A C atom (bonded to H, 2 C and Mo, and to Mo of the surface; C-C 1.44 to 1.48 Å, C-Mo 2.40 Å, C-surface Mo 2.55 Å; one of 2 alike) of intact adsorbed Mo(C6H6)2 on clean Mo(110) (coverage 0.89 × 10¹⁴ cm⁻²) was studied in r²SCAN+rVV10 (remark: partly dissociated, with a bond stretched by over 18%; at best metastable, as a reacted form is lower), where its bond length C-H equals 1.09 Å and its height above the adsorbate-free surface's top heavy atom equals 2.7 Å. A vacancy of Si in 3C-SiC (F-43m) (3C polytype, charge -1, spin 3/2, about Td symmetry, nucleus: Si with 4 C at 1.89 Å, 3.46 Å from the atom with the most spin, mean of 12 alike) was studied in r²SCAN on HSE06 geometries (remark: the isotropic part lacks core polarization), where its isotropic ²⁹Si hyperfine coupling a equals 0.47 MHz and its axial ²⁹Si hyperfine coupling b (A∥ = a + 2b) equals -0.16 MHz. The point defect B(F) in trigonal yttrium oxyfluoride was studied in DD-RSH-CAM, where its highest stable charge equals 4 e. Within ωB97X-D3(BJ), gaseous HfCl3(NEt2)⁻ (doublet, anion of: trichloro(diethylamido)hafnium) is found to have a Hirshfeld spin population on the diethylamido ligand of 0.10. The reaction O-H* + SiH2Cl2 → O-SiH2Cl* + HCl (first ligand exchange) on Si(100)-2×1 surface with one OH and one H per dimer and all OH groups aligned on one side of the row (lateral cell size 1.18 nm²) was studied in HSE06-D3(BJ)//r²SCAN+rVV10 with a CCSD(T) cluster correction (remark: not checked against measurements), where its adsorption energy before reaction (negative if bound) equals -0.54 eV, its reaction energy (from the separated reactants to the separated products) equals -0.54 eV, its reaction energy (from the separated reactants to the adsorbed products, before desorption) equals -0.76 eV and its desorption energy of the gaseous product equals 0.22 eV. Within RPBE, a regular Ga-O bond near the interface of amorphous HfO2 on amorphous InGaZn4O7 (2.1 Å into the amorphous InGaZn4O7 from interface 1, total charge 0, reaction: Ga-O + H2 → Ga-H + H-O) (remark: one path at one site in one model; the products have a lower arrangement; not checked against measurements) is found to have an energy of the final state relative to the neutral site alone and H2 in the gas of 1.75 eV. Within harmonic transition-state theory on r²SCAN+rVV10//rev-vdW-DF2, the dissociation of adsorbed AlClI2 into adsorbed AlI2 and Cl on the Al/Ir-terminated IrAl(110) surface (remark: the same calculation in rev-vdW-DF2 missed its lab check on barriers; further bonds break past the saddle) is found to have a log10 of the forward rate constant in s⁻¹ (200 °C) of 3.4, a log10 of the forward rate constant in s⁻¹ (300 °C) of 5.0, a log10 of the forward rate constant in s⁻¹ (400 °C) of 6.1, a log10 of the backward rate constant in s⁻¹ (300 °C, per site at unit coverages) of 12.2 and a log10 of the reaction probability per collision from the gas (300 °C) of 0.0. the thermal ALD cycle Ru(PF3)5 / purge / HCOOH / purge for Ru on Ru(0001) (doses: 10 Pa for 2 s then 100 Pa for 10 s, with 5 s purges) was studied in a mean-field microkinetic model on optB88-vdW//rev-vdW-DF2 (worse than guessing on published processes) (remark: this model missed its lab check; no growth of Ru, with solid C favoured; that may be false, as this functional puts deposition too far uphill), where its net Ru growth per cycle (100 °C) equals 0.00 atoms/nm². Sb solute atom at an Al lattice site, coherent TB on (111), in aluminum (Al) (Fm-3m) was studied in r²SCAN (VASP) (remark: not checked against measurements), where its segregation energy (on the site nearest the fault plane, negative if bound) equals -0.110 eV. A free-standing 1 nm diameter [0001] nanowire of Os (P63/mmc) (24 atoms per repeat) was studied in PBEsol on rescaled r²SCAN geometries (remark: functionals differ widely on its moments), where its density of states at the Fermi level equals 1.15 states/(eV atom). Within HSE06 on r²SCAN+rVV10 geometries, polar orthorhombic (Pca21) Hf0.5Zr0.5O2 with Ga on 6.25% of the cation sites and compensating vacancies on 1.56% of the O sites ((001) film at -3% biaxial strain, one quasi-random Hf15Zr15Ga2O63 cell, lowest unconstrained path found for polarization reversal in 32 formula units) (remark: not checked against measurements; the path passes a structure below both polar states) is found to have a switching barrier of 31.8 meV per formula unit. Within HISS, interstitial hydrogen in low-density amorphous InGaZnO4 (5.24 g/cm³) (mean of the samples) (remark: a learned potential made the glass; not checked against measurements) is found to have a transition level below conduction band (+1/-1, between each charge's most stable site, counting only the hydride at -1) of -0.34 eV.